Simulation summary

NH-decorated O vacancy near the interface of amorphous HfO2 on a WSe2 monolayer, 2.0 Å into the amorphous HfO2 from interface 1 | r2SCAN+rVV10 (remark: one site in one model; the defect moves or rebonds away from this site; includes a wider rearrangement of the stack; a lower structure may be missing; not checked against measurements) | binding energy (positive if bound) relative to a free NH radical (Fermi level at the VBM of monolayer WSe2) 4.47 eV | binding energy (positive if bound) relative to a free NH radical (Fermi level at mid-gap of monolayer WSe2) 5.88 eV | binding energy (positive if bound) relative to a free NH radical (Fermi level at the CBM of monolayer WSe2) 7.29 eV